First-principles data

Within r²SCAN, the H_N defect in AlN (charge q = 0, off-site relaxation of H, quasi-interstitial beside the vacant site) is found to have an off-centre shift of hydrogen relative to the lattice site of 1.73 angstrom.
The H_C defect in C in Fd3̄m, #227 (net charge -1 e, 2 unpaired e⁻, H relaxed away from the ideal site) was studied in r²SCAN, where its off-centre shift of hydrogen relative to the lattice site equals 0.60 angstrom.
Within r²SCAN, H on N's site in wurtzite InN in P63mc (charge +2) is found to have an off-centre shift of hydrogen relative to the lattice site of 0.19 angstrom.